1. Ni7Pt2 (P-31m, No. 162): PBEsol formation energy 0.00 eV/atom